Calculated properties

| Formula | Space group | Case | Theory | Result |
|---|---|---|---|---|
| Zn$_{4}$Si$_{3}$GeN$_{8}$ | P1 | at 3 gigapascals | DFT-LDA | calculated band gap 3.5 eV |
| Al$_{2}$RuTi | F-43m | at 8 gigapascals | DFT (PBEsol) | cell volume per atom 14 Å³/atom |
| In$_{2}$AlMg | F222 | - | HSE06 hybrid DFT | cell volume per atom 22 Å³/atom |
| ordered Mg$_{0.4}$Zn$_{0.6}$Se | I-4m2 | - | PET-OMAD-S (machine-learned potential) | cell volume per atom 24 Å³/atom |